At the r²SCAN level, monoclinic CuAlGaS3Br (Cm) (sheared by +3% between the [001] and [010] axes) shows a mean nearest-neighbour distance of 2.263 angstrom, a shortest Al–neighbor distance in the first coordination shell of 2.255 angstrom and a maximum first-shell bond length around aluminum of 2.300 angstrom.
At the r²SCAN level, hexagonal Ti2RhPtGa2 (P-6m2) (+2.4% (0001) biaxial strain, out-of-plane dimension fixed) shows a mean nearest-neighbour distance of 2.595 angstrom, a shortest Ti–neighbor distance in the first coordination shell of 2.597 angstrom and a maximum first-shell bond length around titanium of 2.934 angstrom.